Formula & Symmetry & Functional & Theoretical excess of the least direct gap over the band gap in TASK [eV] \\
\hline
LiCu2SbS4 & I-42m & TASK & 0.00 \\
LuSnSbO₆ & P312 & TASK & 0.06 \\